[r2SCAN+rVV10] LaBr2F (space group P63/mmc): hole mass (in the ab plane) = 2.7 m_e, hole mass (along c) = 0.53 m_e
[DFT (r2SCAN)] intermetallic Y3CoRh (space group P2_1/m): shear modulus = 21.5 GPa, Young's modulus = 58.4 GPa, Poisson ratio = 0.36, density = 6.14 g/cm³, hydrostatic bulk modulus = 64.8 GPa, universal anisotropy index = 0.62
[r2SCAN+rVV10] CaN2F2 (space group C2/m): hole mass (at 18° from the normal to the bc plane) = 12 m_e, hole mass (along b) = 15 m_e, hole mass (at 18° from c) = 18 m_e
[r2SCAN with spin–orbit coupling] SiOCl2 (space group P-1): valence spin splitting = 0.00 meV, valence spin splitting coefficient α = 0.00 eV Å, conduction spin splitting = 0.00 meV, conduction spin splitting coefficient α = 0.00 eV Å
[DFT (r2SCAN)] intermetallic Y4PdAg3 (space group Pmm2): nearest neighbours (Y–Pd) = 2.90 Å, nearest neighbours (Ag–Ag) = 2.95 Å, nearest neighbours (Pd–Ag) = 2.96 Å, nearest neighbours (Y–Ag) = 2.99 Å
[DFT (r2SCAN)] intermetallic MnPd6Cu2 (space group C2/m): magnetic moment = 0.00 μB/atom
[DFT (r2SCAN)] intermetallic Pt2Ga (space group Pnma): unscreened plasma energy of free electrons = 4.09 eV, least unscreened plasma energy over polarisations = 3.11 eV, lowest plasmon = 21.07 eV, plasmonic quality −ε1/ε2 at 633 nm = 0.23, sunlight absorbed by an opaque piece = 40 %, daylight through a 10 nm film = 23 %
[DFT (r2SCAN)] KAg3Cd(CN)6 (space group P312): formation energy = 0.20 eV/atom
[DFT (r2SCAN)] intermetallic Y3CuGa12 (space group P4/mmm): reflectance (450 nm) = 71 %, reflectance (550 nm) = 72 %, reflectance (633 nm) = 72 %, reflectance (650 nm) = 72 %
[DFT (r2SCAN)] lithium ytterbium antimonide (Li3YbSb2) (space group P-3m1): states at the Fermi level = 0.73 per eV per atom
[r2SCAN+rVV10] (NO2)OsF6 (space group Cmmm): mean Bader basin volume (Os) = 10.3 Å³, mean Bader basin volume (N) = 6.1 Å³, mean Bader basin volume (O) = 12.5 Å³, mean Bader basin volume (F) = 14.1 Å³
[DFT (r2SCAN)] tantalum carbide (Ta6C5) (space group P3_112): shear modulus = 185 GPa, Young's modulus = 456 GPa, Poisson ratio = 0.23, density = 14.4 g/cm³, hydrostatic bulk modulus = 283 GPa, universal anisotropy index = 0.15